intermetallic Mg2Ga2Al3 (No. 12) was studied in DFT-PBEsol, where its heat of formation equals -0.1 eV/atom. La2YAlO6 (lanthanum yttrium aluminum oxide) (No. 14) was studied in rSCAN (remark: doubtful: it includes the strain energy of another functional's geometry), where its heat of formation equals -3.7 eV/atom. Within r²SCAN+rVV10, La3NiInS7 (lanthanum nickel indium sulfide) (No. 173) (remark: not the ground state) is found to have a heat of formation of -1.9 eV/atom. ScGe2TaO8 (No. 119) was studied in vdW-DF2, where its heat of formation equals -2.6 eV/atom. TaW3N4 (tantalum tungsten nitride) (No. 187) was studied in vdW-DF3-opt2 (remark: doubtful: it includes the strain energy of another functional's geometry), where its heat of formation equals -0.6 eV/atom. Within DFT-r2SCAN, ScCoNiGe2 (scandium cobalt nickel germanide) (No. 119) (remark: doubtful: it includes the strain energy of another functional's geometry) is found to have a heat of formation of -0.6 eV/atom. TaNi2S3 (tantalum nickel sulfide) (No. 11) was studied in rev-vdW-DF2, where its heat of formation equals -0.8 eV/atom. LaCdInGaAl4 (No. 99) was studied in DFT-r2SCAN, where its heat of formation equals -0.2 eV/atom. ZnAlNO (No. 29) was studied in mBEEF (remark: doubtful: it includes the strain energy of another functional's geometry), where its heat of formation equals -1.7 eV/atom. Within SCAN+rVV10, NaZn2AlSeS3 (No. 8) is found to have a heat of formation of -1.1 eV/atom. Within DFT-PBEsol, PdSi3P2 (P1) is found to have a heat of formation of -0.3 eV/atom. RbKMnF6 (rubidium potassium manganese fluoride) (No. 216) was studied in DFT-r2SCAN, where its heat of formation equals -3.0 eV/atom.